Q: What does r²SCAN give for rhombohedral Mo2Ba3O9 [R-3c]?
A: The shortest Mo–O distance is 1.80 angstrom and the shortest Ba–O distance is 2.80 angstrom.

Task: estimate the r²SCAN result for triclinic MnCs3O3 [P-1].
Answer: shortest Mn–O distance 1.85 angstrom and shortest Cs–O distance 2.85 angstrom

Task: estimate the r²SCAN+rVV10 result for triclinic O2PdF5 [P1].
Answer: nearest-neighbour spacing d(O–O) 1.14 angstrom and shortest Pd–F distance 1.89 angstrom

Q: What does r²SCAN give for Gd3ScO6 [R-3]?
A: The shortest Sc–O distance is 2.11 angstrom and the shortest Gd–O distance is 2.26 angstrom.